Task: estimate the DD-PBE0 on HSE06 geometries result for Ga on Si's site next to a vacancy of Si in diamond cubic Si (space group Fd-3m) (charge -1, spin 1, about C3v symmetry, nucleus: Si with 4 Si at 2.35 to 2.37 Å, 2.37 Å from the atom with the most spin, mean of 6 alike).
Answer: net unpaired spin inside the atomic Voronoi polyhedron 0.045 electrons